First-principles data

InPS₃Se (space group P1, #1) by revTPSS (remark: doubtful) => me* 0.35 m₀
CuNbNi₆ (space group Cmmm, #65), under 2 GPa pressure by r²SCAN (remark: without LO-TO splitting) => maximum zone-center phonon frequency (no LO-TO splitting) 281 cm-1
F₆MoNaTl₂ (space group Fm-3m, #225), biaxial ε∥ = +2%, (111) plane by BLYP => maximum spin magnetic moment on a single atom 2.476 μB
K₃P (space group P6₃/mmc, #194), biaxial ε∥ = +1.2%, (0001) plane by r²SCAN => volume per atom 35.7 Å³ per atom
Co₂HfZnZr (space group Imm2, #44), +2.25% [010] uniaxial strain by r²SCAN => lowest Γ-point phonon frequency excluding acoustic modes (imaginary reported as negative) 125.0 cm-1
MgNbPt₂ (space group P4/mmm, #123) by r²SCAN => density of states within about 0.2 eV of the Fermi energy 0.371 states/eV per atom, mean Fermi velocity ⟨vF⟩ 6.230 10⁵ m/s, intraband plasma frequency ωp (isotropic average) 5.542 eV, ħω_p,ab 5.506 eV, Drude ħω_p (c-axis component) 5.613 eV, directionally averaged resistivity–mean free path product 12.86 10⁻¹⁶ Ω m²
Al₄As₃P (space group I-42m, #121) by PBEsol => directionally averaged long-wavelength refractive index 3.037
Al₃PtRu₂ (space group P2/m, #10) by r²SCAN => lattice parameter along the a axis 4.188 angstrom, unit cell dimension b 3.063 angstrom, cell parameter along the c axis 6.638 angstrom, density 9.823 g cm⁻³, average nearest-neighbor distance ⟨dNN⟩ 2.569 angstrom, mean interatomic distance between platinum and its 14 nearest neighbouring atoms 2.778 angstrom
Cl₂FK (space group P4/mmm, #123), with the lattice vectors of RbCl₂F by HSE06 => theoretical Eg (direct) 3.959 eV
Cd₃SeSnTe₃ (space group R3m, #160), with the lattice vectors of SnGe₃SeTe₃ by PBEsol => average nearest-neighbor distance ⟨dNN⟩ 2.935 angstrom, mean radius of the first coordination shell around the cadmium site 2.926 angstrom
Bi₃O₄Se₂Y (space group Amm2, #38), biaxial ε∥ = -0.5%, (001) plane by HSE06 => theoretical energy gap 2.16 eV
As₂SSc₃ (space group P-3m1, #164), biaxial ε∥ = +3.6%, (0001) plane by LDA => lowest Γ-point phonon frequency excluding acoustic modes (imaginary reported as negative) 120.9 cm-1
Ga₅P₃Sb₂ (space group R3m, #160) by PBEsol0 => theoretical energy gap 0.93 eV
Cu2CrGaO4 (space group C2/m) by r²SCAN => formation energy per atom -1.64 eV/atom
AlGaS₂Se (space group Cm, #8), biaxial ε∥ = -0.5%, (100) plane by HSE06 => lowest Γ-point phonon frequency excluding acoustic modes (imaginary reported as negative) 88.96 cm-1
AsBr₃Ca₃ (space group Pm-3m, #221) by PBEsol => volume per atom 28.8 Å³ per atom